{"compound": "pristine W(110)", "system": "reaction HfCl4 → HfCl3* + Cl* at a full inhibitor layer of pyrrole (bound by pyrrole → C4H4N* + ½ H2; 4.7 per nm²), slab cell with a surface area of 1.48 nm²", "method": "optB88-vdW//r²SCAN+rVV10", "remark": "not checked against measurements", "saddle-point energy relative to the isolated reactants [eV]": 0.68, "barrier height measured from the adsorbed state [eV]": 1.44, "shift of the transition-state energy by the inhibitor, inhibited less uninhibited surface, each at its best site [eV]": 3.13, "ΔE_r for forming the adsorbed products from the non-interacting reactants [eV]": 0.32}
{"compound": "amorphous Si3N4 with 4.3×10¹⁴ cm⁻² NH2 and 4.3×10¹⁴ cm⁻² NH", "system": "reaction Ru(chd)(CO)3 → RuC9H8O3(NH2)* (in which the surface's Si-N bond parts, with what it took from the surface in brackets; Ru(chd)(CO)3 = tricarbonyl(1,3-cyclohexadiene)ruthenium) at a full inhibitor layer of butanal (bound by butanal → C4H8O*; 0.9 per nm²), slab cell with a surface area of 1.16 nm²", "method": "optB88-vdW//r²SCAN+rVV10", "remark": "not checked against measurements; its edge-sharing tetrahedra may be unusually reactive; one patch of a glass that a learned potential made; the slab has a lower form", "saddle-point energy relative to the isolated reactants [eV]": 0.35, "barrier height measured from the adsorbed state [eV]": 1.34, "shift of the transition-state energy by the inhibitor, inhibited less uninhibited surface, each at its best site [eV]": -0.44, "ΔE_r for forming the adsorbed products from the non-interacting reactants [eV]": -0.03}
{"compound": "pristine Cu(111)", "system": "reaction [C4H9S]* + MoO2Cl2 → Cl* + [C4H9S]MoO2Cl at a full inhibitor layer of butanethiol (bound by BuSH → C4H9S* + ½ H2; 6.1 per nm²), less one molecule per cell,, slab cell with a surface area of 1.48 nm²", "method": "rev-vdW-DF2//r²SCAN+rVV10", "remark": "not checked against measurements; the top may be a constrained point on the way into the layer", "saddle-point energy relative to the isolated reactants [eV]": -0.42}
{"compound": "Co native oxide surface model: wurtzite CoO(0001), 5.7 OH/nm², all bridging", "system": "reaction O-H* + Hf(NMe2)4 → O-Hf(NMe2)3* + HNMe2 (Hf(NMe2)4 = tetrakis(dimethylamido)hafnium) at a full inhibitor layer of butanethiol (bound by BuSH + OH* → C4H9S* + H2O; 5.7 per nm²), less one molecule per cell,, slab cell with a surface area of 1.40 nm²", "method": "rev-vdW-DF2//r²SCAN+rVV10", "remark": "not checked against measurements; from a constrained structure, not a true saddle; this method nearly closes the oxide's gap", "saddle-point energy relative to the isolated reactants [eV]": 3.36, "barrier height measured from the adsorbed state [eV]": 3.83}
{"compound": "SrTiO3 glass", "system": "reaction Ti-O + H2O → Ti-OH + H-O of one molecule with one Ti-O bond, at a representative 1.87 Å Ti–O bond, attacked Ti coordinated by 4 O, leaving O by 2 Ti and 2 Sr at 89°, 91° and 136° to the bond", "method": "rev-vdW-DF2 on r²SCAN+rVV10 geometries", "remark": "barely checked against measurements; a learned potential made the glass; other bonds change too; probably about 0.2 eV too low, to judge by coupled cluster on molecules; the search is unsure in glasses with a metal; leaves out any barrier to the bond's final parting; a higher saddle may lie on the way", "TS energy (relative to the isolated molecule and bare glass) [eV]": 0.61}
{"compound": "bare Ru(0001)", "system": "reaction AlMe2(OiPr) → AlMe(OiPr)* + Me* (AlMe2(OiPr) = isopropoxodimethylaluminium) at a full inhibitor layer of acetic acid (bound by AcOH → C2H3O2* + ½ H2; 7.6 per nm²), less one molecule per cell,, 1.57 nm² cell", "method": "optB88-vdW//r²SCAN+rVV10", "remark": "not checked against measurements; from a constrained structure, not a true saddle", "saddle-point energy relative to the isolated reactants [eV]": 0.03, "barrier height measured from the adsorbed state [eV]": 0.97}
{"compound": "a-Ta2O5 (4.7 OH/nm²)", "system": "reaction O-[C5H13O2Si]* + Ru(EtCp)2 → O-Ru(EtCp)* + [C5H13O2Si]EtCp (Ru(EtCp)2 = bis(ethylcyclopentadienyl)ruthenium) at a full inhibitor layer of trimethoxy(propyl)silane (bound by Si(nPr)(OMe)3 + H* → SiC5H13O2* + CH4O; 1.6 per nm²), slab cell with a surface area of 1.27 nm²", "method": "optB88-vdW//r²SCAN+rVV10", "remark": "not checked against measurements; a higher saddle may lie on the way; from a constrained structure, not a true saddle; one patch of a glass that a learned potential made; the products lie above the transition state; the slab has a lower form", "saddle-point energy relative to the isolated reactants [eV]": 3.03}
{"compound": "amorphous HfO2 with 6.7 OH per nm²", "system": "reaction O-H* + Ru(EtCp)2 → O-Ru(EtCp)* + EtCpH (Ru(EtCp)2 = bis(ethylcyclopentadienyl)ruthenium) at a full inhibitor layer of 3-hexyne (bound by hexyne + H* → C6H11*; 2.5 per nm²), less one molecule per cell,, 1.19 nm² cell", "method": "optB88-vdW//r²SCAN+rVV10", "remark": "not checked against measurements; from a constrained structure, not a true saddle; one patch of a glass that a learned potential made", "saddle-point energy relative to the isolated reactants [eV]": 0.94, "shift of the transition-state energy by the inhibitor, inhibited less uninhibited surface, each at its best site [eV]": 0.54}